First-principles data

| Formula | Space group | System | Theory | Film's refractive index n at 200 nm | Film's extinction coefficient k at 200 nm |
|---|---|---|---|---|---|
| Al2Mo3O12 | Pbcn | gap: HSE06, wavelength: 200, period: 100, width: 30, height: 150 | r²SCAN with the gap of HSE06, with independent particles | 2.55 | 1.08 |